{"formula": "Pd at the Σ5 (310)[001] symmetric tilt grain boundary in fcc Cu", "case": "substituting for Cu 1.1 Å from the boundary plane, one solute atom per 0.81 nm²", "xc": "r2SCAN meta-GGA", "remark": "this method missed its lab check", "segregation energy relative to a substitutional site in bulk Cu (negative = favorable segregation) [eV]": 0.07}